## amorphous InGaZnO4 of low density (5.24 g/cm³), Zn atom (bonded to 4 O; 3.78 Å from the defect) at an O vacancy holding two H (charge +2; as one H on metal and a hydroxyl; the missing O was bonded to 2 Ga and 2 Zn; nearest metals Ga at 1.8 Å, Ga at 1.9 Å, Zn at 2.6 Å, Zn at 3.4 Å and Zn at 3.6 Å)
DFT (r2SCAN) results
remark: not checked against measurements; a learned potential made the glass; includes a lasting rearrangement of the glass; without the cell's charged background, about 0.2 eV higher per unit of positive charge; with the core hole its sign may differ
initial-state ΔBE(Zn 1s) vs. the Zn mean in the defect-free film: -0.22 eV
ΔEB(Zn 1s, initial state) with respect to the same site in the defect-free cell: -0.09 eV